{"formula": "monoclinic Al2Ba3In3Pt3Zn", "sg": "Cm", "xc": "PET-OMat-S (machine-learned potential)", "S-wave velocity of the polycrystalline material [km s⁻¹]": 1.608, "ΘD (elastic) [K]": 178.1}
{"formula": "orthorhombic Cd3SeTe3Zn", "sg": "Pmm2", "xc": "PBEsol", "S-wave velocity of the polycrystalline material [km s⁻¹]": 1.683, "ΘD (elastic) [K]": 179.2}